Simulation summary

At the transition-state theory on RPBE//r2SCAN+rVV10 level, the reaction O-H* + Si2Cl6 → O-Si(SiCl3)Cl2* + HCl (first ligand exchange; SiCl3 = trichlorosilyl) on α-phase Al2O3(0001) surface after hydroxylation, with an areal density of bridging OH of 15.3 nm⁻² (1.37 nm² surface cell) (remark: r2SCAN+rVV10 missed its lab check on barriers) shows a lg(r/s⁻¹) per free surface site, gas → TS, 1 Torr, 100 °C of -18.6, a lg(r/s⁻¹) per free surface site, gas → TS, 1 Torr, 200 °C of -14.7, a lg(r/s⁻¹) per free surface site, gas → TS, 1 Torr, 300 °C of -12.1 and a lg(r/s⁻¹) per free surface site, gas → TS, 1 Torr, 400 °C of -10.3.

According to CCSD(T)//ωB97X-D3(BJ), WH⁺ formation from gas-phase WHCl (e⁻ + WHCl → WH⁺ + Cl + 2e⁻) (remark: not checked against measurements) has a 0 K thermochemical limit for the reaction of 12.28 eV.

According to r2SCAN+rVV10, cubic zinc-blende GaN with 33.3% of the cations substituted by La (zero stress, one Ga32La16N48 special quasirandom structure (SQS)) (remark: not checked against measurements; sensitive to the k-mesh or electronic state) has an energy above the wurtzite phase of 39.6 meV per formula unit.

According to r2SCAN+rVV10, rutile-type TiO2 with 7 Sn substituted for Ti per 8 formula units (single quasi-random supercell, zero stress) (remark: not checked against measurements) has a total energy minus that of 0.125 rutile TiO2 and 0.875 rutile SnO2 combined of 39.0 meV per formula unit.

According to detailed balance with unit sticking on rev-vdW-DF2, the HCN adsorbate on the Al/Ir-terminated IrAl(110) facet (remark: this method missed its lab check on binding energies) has a base-10 logarithm of the desorption rate constant in s⁻¹ at 200 °C of 4.0, a base-10 logarithm of the desorption rate constant in s⁻¹ at 300 °C of 6.2 and a base-10 logarithm of the desorption rate constant in s⁻¹ at 400 °C of 7.7.

According to r2SCAN, Si at the Σ5 (310)[001] symmetric tilt grain boundary in fcc Al (0.99 solute atoms per nm²) (remark: this method missed its lab check) has a min. E_seg, E(most stable segregation site) − E(most stable site in bulk Al) of -0.29 eV.

According to scalar-relativistic PBE0, an isolated pair of neutral Cl and Ti atoms (lowest electronic state found, spin-unrestricted) (remark: unlike r2SCAN's) has a Nα − Nβ at R = 1.1 Å of 3 and a Nα − Nβ at R = 1.8 Å of 1.

According to DD-PBE0, O interstitial defect in amorphous InGaZnO4, cooling rate = 270 K/ps (at a site where it rests at charge 0 as a peroxide ion, with O bonded to Zn at 2.00 Å, In at 2.07 Å, Ga at 2.30 Å, and O bonded to Ga at 1.95 Å, In at 2.31 Å, In at 2.56 Å, Fermi level at the conduction band minimum, against ½O2) (remark: a learned potential made the glass; not checked against measurements, and a related check on crystals missed; a single hole may be bound too weakly; one site in one model) has a ΔEf (charge -1) of -0.01 eV.